DFT results

According to DD-r2SCANH, a tantalum-on-gallium substitution (TaGa) in cubic gallium(III) phosphide (1 in 16) has a calculated E_gap (HOMO-LUMO) of 1.313 eV, a net spin magnetization integrated over the cell of 2 μ_B and a largest atomic spin magnetic moment of 0.978 μ_B.

At the DD-r2SCANH level, As substituting for O (site 2 of 2) in Mn3B2O6 (Pnnm) (1 in 24) (remark: not the ground state) shows a calculated E_gap (HOMO-LUMO) of 2.144 eV, a net spin magnetization integrated over the cell of 59 μ_B and a largest atomic spin magnetic moment of 4.521 μ_B.

According to DD-RSH-CAM, Sr substituting for Rb (site 1 of 2) in Rb2InBiBr6 (R3) (1 in 6) has a calculated E_gap (HOMO-LUMO) of 0.000 eV, a net spin magnetization integrated over the cell of 1 μ_B and a largest atomic spin magnetic moment of 0.424 μ_B.

According to HSE06, neutral interstitial gallium (Ga_i) in ScInGaN3 (No. 8) (36-atom cell) has a calculated E_gap (HOMO-LUMO) of 0.000 eV.

According to rVV10, an antimony-on-sulfur substitution (SbS) (site 2 of 5) in Zr3Ti2S10 (No. 2) (1 in 20) has a calculated E_gap (HOMO-LUMO) of 0.000 eV.

At the r2SCAN+D4 level, an antimony-on-tellurium substitution (SbTe) (site 7 of 8) in Hg10SSeTe8 (No. 1) (1 in 16) (remark: doubtful: the moment doesn't fit the electron count, so bands are partly filled on this k-mesh) shows a calculated E_gap (HOMO-LUMO) of 0.000 eV.

At the PBEsol level, Sr substituting for Cs in Cs2Ge3Te5 (C2/m) (1 in 6) shows a calculated E_gap (HOMO-LUMO) of 0.000 eV.

According to PBEsol, a phosphorus-on-nitrogen substitution (PN) (site 3 of 6) in ScAlN2 (No. 6) (1 in 12) has a calculated E_gap (HOMO-LUMO) of 0.180 eV.

According to DD-r2SCANH, Na2AgTlCl6 (No. 146) has a calculated E_gap (HOMO-LUMO) of 2.920 eV.

According to EV93, neutral interstitial tellurium (Te_i) in Pb7Se4Te3 (No. 71) (28-atom cell) (remark: doubtful: the cell, or its vacuum, may be too small for this result) has a calculated E_gap (HOMO-LUMO) of 0.000 eV.

At the HSE06 level, an iron-on-manganese substitution (FeMn) in K6MnTe4 (No. 186) (1 in 4) shows a calculated E_gap (HOMO-LUMO) of 2.365 eV, a net spin magnetization integrated over the cell of 19 μ_B and a largest atomic spin magnetic moment of 4.472 μ_B.

At the DD-r2SCANH level, Mg substituting for Tl in ScTlIn2Cl6 (R3) (1 in 4) shows a calculated E_gap (HOMO-LUMO) of 2.605 eV, a net spin magnetization integrated over the cell of 1 μ_B and a largest atomic spin magnetic moment of 0.228 μ_B.